Computed values

Crystal; Space group; Method; Volume [Å³ per atom]
LaRuPtGe2; P4/nmm; r2SCAN; 19.0